Computed values

Formula; Space group; System; Method; Remark; Result
NiSi3P4; I-42m, #121; at a temperature of 600 K; r²SCAN; -; "frequency at 50% cumulative lattice thermal conductivity 83 cm^-1; frequency at 90% cumulative lattice thermal conductivity 189 cm^-1"
Li4Ba3Sn8; C2/m, #12; electrons in the conduction band; HSE06 + spin-orbit coupling; -; "thermopower S with 1e+18 carriers/cm³ at 900 K -48 μV/K; thermopower S with 1e+19 carriers/cm³ at 900 K -49 μV/K; thermopower S with 1e+20 carriers/cm³ at 900 K -52 μV/K; thermopower S with 1e+21 carriers/cm³ at 900 K -39 μV/K"
Ca2CoF6; P21/c, #14; at a temperature of 300 K; r2SCAN+U; -; "lattice contribution to the thermal conductivity parallel to a 2.6 W/m·K; lattice thermal conductivity κl in the b direction 2.6 W/m·K; κ_lat (c axis) 1.9 W/m·K"
warwickite-type MgGaO(BO3); -; at a temperature of 600 K; r²SCAN; -; "lattice thermal conductivity κL of an individual 100 nm crystallite along the a axis 2.6 W/m·K; intragranular κ_lat along the b axis (grain size 100 nm) 4.4 W/m·K; c-axis κph within one 100 nm crystallite 3.0 W/m·K"
Ba4PtTi2O10; Cmce, #64; -; r²SCAN; -; "highest lattice vibrational frequency 807 cm^-1; highest longitudinal-optic mode frequency at the Brillouin zone centre 806 cm^-1; average phonon wavenumber 303 cm^-1; Debye characteristic temperature from the first moment of the phonon spectrum 581 K; largest phonon DOS gap 33 cm^-1; zero-point energy 56.3 meV atom⁻¹"
AgBiO2; P21/m, #11; electrons in the conduction band; HSE06 + spin-orbit coupling; -; "highest power factor normalised by the relaxation time at room temperature 3.6 ×10¹⁰ W/(m K² s); highest power factor normalised by the relaxation time at 600 K 13 ×10¹⁰ W/(m K² s); highest power factor normalised by the relaxation time at 900 K 27 ×10¹⁰ W/(m K² s)"
ZrOTe; P4/nmm, #129; hole-type charge carriers; r2SCAN + spin-orbit coupling; The undoped crystal's own electrons and holes change the coefficient by 10 μV/K or more up to 10¹⁸ per cm³ at 600 K and up to 10¹⁹ at 900 K, and the second set's often at heavier doping and lower temperature too. Those values hang on the gap, and on giving electrons and holes the same relaxation time. r2SCAN usually makes a gap too narrow. HSE06 gives these bands a gap of 1.03 eV; "largest ratio of power factor to scattering time at room temperature with a thermopower of at least 100 μV/K in magnitude 10 ×10¹⁰ W/(m K² s); largest ratio of power factor to scattering time at 600 K with a thermopower of at least 100 μV/K in magnitude 42 ×10¹⁰ W/(m K² s)"
ZnGeTeO6; P312; -; r²SCAN; -; "powder d_eff 0.82 pm/V; maximum second-order NLO coefficient d for co-polarized fundamental and SH waves 1.19 pm/V; Miller's delta 0.034 pm/V"
CaMgSi2O6 diopside; -; at a temperature of 300 K; r²SCAN; -; "frequency at 50% cumulative lattice thermal conductivity 98 cm^-1; frequency at 90% cumulative lattice thermal conductivity 322 cm^-1"
ordered Mg0.75Zn0.25O; Cm, #8; -; r²SCAN; signs depend on the cell's orientation; "r51^el -0.78 pm/V; r13^el -0.77 pm/V; r11^el -0.62 pm/V; r33^el 0.57 pm/V; r62^el 0.51 pm/V; r21^el 0.51 pm/V"
CaCu2O2; I41/amd, #141; electrons in the conduction band; HSE06 + spin-orbit coupling; -; "thermopower S with 1e+18 carriers/cm³ at 900 K -484 μV/K; thermopower S with 1e+19 carriers/cm³ at 900 K -290 μV/K; thermopower S with 1e+20 carriers/cm³ at 900 K -122 μV/K"
KInTe2; I4/mcm, #140; -; HSE06 + spin-orbit coupling; -; intrinsic electrical conductivity divided by the relaxation time at 900 K 0.00045 ×10¹⁸ per Ω m s
La2MgHfO6; P21/c; at 300 K; r²SCAN; -; "frequency below which phonons contribute 50% of κL in 100 nm grains 63 cm^-1; frequency below which phonons contribute 90% of κL in 100 nm grains 256 cm^-1"
Bi4Ta2O11; P-1, #2; -; r²SCAN; -; "average phonon frequency of the Bi atoms 101 cm^-1; average phonon frequency of the Ta atoms 175 cm^-1; average phonon frequency of the O atoms 386 cm^-1"
Na10Be4Si4O17; P-43m, #215; -; r²SCAN; -; "Si–O nearest-neighbor distance 1.59 Å; Be–O nearest-neighbor distance 1.63 Å; Na–O nearest-neighbor distance 2.27 Å"
kyanite (Al2SiO5); -; electrons in the conduction band; r2SCAN + spin-orbit coupling; -; "thermopower S with 1e+18 carriers/cm³ at 900 K -525 μV/K; thermopower S with 1e+19 carriers/cm³ at 900 K -328 μV/K; thermopower S with 1e+20 carriers/cm³ at 900 K -148 μV/K"
MnAlW2O8; Pc, #7; -; r2SCAN+U and HSE06; signs depend on the cell's orientation; "piezo constant e11 -0.18 C/m2; piezo constant e12 -0.25 C/m2; piezo constant e13 -0.03 C/m2; piezo constant e15 0.49 C/m2; piezo constant e24 0.14 C/m2; piezo constant e26 -0.09 C/m2"
rucklidgeite (PbBi2Te4); -; -; HSE06 + spin-orbit coupling; -; "intrinsic electrical conductivity divided by the relaxation time at room temperature 0.28 ×10¹⁸ per Ω m s; intrinsic electrical conductivity divided by the relaxation time at 600 K 1.9 ×10¹⁸ per Ω m s; intrinsic electrical conductivity divided by the relaxation time at 900 K 4.3 ×10¹⁸ per Ω m s"
Ca3AsP; P21/c; at 600 K; r2SCAN+rVV10; -; "lattice contribution to the thermal conductivity parallel to a 1.4 W/m·K; lattice thermal conductivity κl in the b direction 1.1 W/m·K; κ_lat (c axis) 1.4 W/m·K"
ordered Ga0.25Al0.75As; P-43m, #215; hole-type charge carriers; r2SCAN + spin-orbit coupling; -; "thermopower S with 1e+18 carriers/cm³ at room temperature 487 μV/K; thermopower S with 1e+19 carriers/cm³ at room temperature 293 μV/K; thermopower S with 1e+20 carriers/cm³ at room temperature 131 μV/K; thermopower S with 1e+21 carriers/cm³ at room temperature 48 μV/K"
SrGaSbO; P63mc, #186; electrons in the conduction band; r2SCAN + spin-orbit coupling; -; "thermopower S with 1e+18 carriers/cm³ at 600 K -631 μV/K; thermopower S with 1e+19 carriers/cm³ at 600 K -434 μV/K; thermopower S with 1e+20 carriers/cm³ at 600 K -243 μV/K; thermopower S with 1e+21 carriers/cm³ at 600 K -88 μV/K"
Ca2Ru7O18; P-1, #2; -; r²SCAN; -; "energy above the hull (EAH) 48 meV atom⁻¹; cohesive energy 5.13 eV atom⁻¹; calculated density 5.75 g/cm3"
A15 V3Al; -; -; r²SCAN; -; "F_vib(50 K) 41 meV atom⁻¹; F_vib(100 K) 39 meV atom⁻¹; F_vib(200 K) 26 meV atom⁻¹; F_vib(298 K) 3 meV atom⁻¹; F_vib(600 K) -108 meV atom⁻¹; F_vib(1000 K) -314 meV atom⁻¹"
KHoBeF6; P21/m, #11; -; r²SCAN; -; "average on-site force constant of K 34 N/m; average on-site force constant of Ho 298 N/m; average on-site force constant of Be 305 N/m; average on-site force constant of F 133 N/m"